CCSD(T)//ωB97X-D3(BJ) predicts that the reaction RuI2(CO)2(g) → RuI(CO)2(g) + I(g) (remark: not checked against measurements) has a dissociation energy at 0 K of 2.09 eV.